A neutral selenium self-interstitial in BiY8Te4Se3 (space group R-3m) (32 atoms per supercell) was studied in PBEsol, where its density of states within about 0.4 eV of the Fermi level equals 0.421 states/eV per atom.